Q: What does LAK + defect scattering theory give for O at a vacancy of Al near Al on Zr's site in ZrAl [Cmcm] (remark: not checked against measurements; may depend on the cell's size)?
A: The Tr(Δρ_0)/(3c) (c → 0) is 78.2 μΩ cm per at.%.

Task: estimate the r2SCAN + defect scattering theory result for one extra Hf atom in orthorhombic HfAl [Cmcm, orthorhombic] (Al-site kick-out, with the displaced Al kept in the cell) (remark: not checked against measurements; less reliable, as a host atom has left its site; may depend on the cell's size).
Answer: Tr(Δρ_0)/(3c) (c → 0) 51.8 μΩ cm per at.%, a-axis residual resistivity per atomic percent in the dilute limit 22.3 μΩ cm per at.%, dρ_0,b/dc (c → 0) 70.7 μΩ cm per at.% and Δρ_0,c per at.% in the dilute limit 62.4 μΩ cm per at.%